Calculated properties

LDA gives Ga substituting for Al (next to 7 Al and 5 Ni) in Ni3Al5 (C2/m) (1 in 20) a N(E) within ~0.4 eV of EF of 0.404 states/eV per atom.
r²SCAN gives the neutral Hf vacancy (next to 3 C and 3 N) in ZrHf2CN2 (P3m1, no. 156) (supercell size: 24 atoms) a N(E) within ~0.4 eV of EF of 0.153 states/eV per atom.
LDA predicts that In2AuCu2Ag3 (Pmm2, no. 25) has a N(E) within ~0.4 eV of EF of 0.287 states/eV per atom.
optB88-vdW predicts that a Ga atom occupying a Si lattice site (site 5 of 5) in Si5C3Ge2 (Cm, no. 8) (6.67% Ga substitution) has a N(E) within ~0.4 eV of EF of 0.129 states/eV per atom.
r²SCAN gives a neutral Ag-on-Cu antisite in AgCu2Sn (Cmcm) (32-atom cell) a N(E) within ~0.4 eV of EF of 0.264 states/eV per atom.
GGA-PBEsol gives L12 Pt3Ag a N(E) within ~0.4 eV of EF of 0.913 states/eV per atom.
LAK predicts that SnAgLi2 (Fm-3m, no. 225) has a N(E) within ~0.4 eV of EF of 0.276 states/eV per atom.
GGA-PBE gives the neutral Ir vacancy in Al2CuIr (Pmmm, no. 47) (biaxial ε∥ = -3% on (100), 32 atoms/cell) a N(E) within ~0.4 eV of EF of 0.311 states/eV per atom.